DFT results

monoclinic Tl2Cu2NiF6 (space group C2/m, monoclinic) | r2SCAN+U | net magnetic moment μ: 0.00 μB/atom
monoclinic Ni2Rh4Cu3 (space group C2/m, monoclinic) | r²SCAN | net magnetic moment μ: 0.61 μB/atom
orthorhombic Mn3RhPt4 (space group Cmmm, orthorhombic) | r²SCAN | net magnetic moment μ: 0.56 μB/atom
tetragonal Co2RhSi2 (space group P4/mbm, tetragonal) | r²SCAN | net magnetic moment μ: 0.00 μB/atom
tetragonal MoCo5Ga4 (space group P4/mmm, tetragonal) | r²SCAN | net magnetic moment μ: 0.01 μB/atom
cubic Pu3SnC (space group Pm-3m, cubic) | r²SCAN | net magnetic moment μ: 3.19 μB/atom
rhombohedral CaPd(CO3)2 (space group R-3, rhombohedral) | r²SCAN | net magnetic moment μ: 0.00 μB/atom
monoclinic Li2Cu2NpSe4 (space group C2/m, monoclinic) | r²SCAN | net magnetic moment μ: 0.00 μB/atom